First-principles data

Within DFT (PBE), Al2SiO5 in #58 (-2.25% (001) biaxial strain, out-of-plane dimension fixed) is found to have a calculated E_g of 5.0 eV. Experimentally, unstrained Al2SiO5 (andalusite, Pnnm) has a band gap of 9.2 eV (300 K, normal-incidence specular reflectance). Nb2RuCu in #123 was studied in PET-OMat-S (machine-learned potential), where its formation energy equals 0.0 eV/atom.